First-principles data

Ag4PdSn (C2/m, #12), (010) surface, 4.3 Å thick film
functional: PBEsol
surface energy: 1.02 J/m²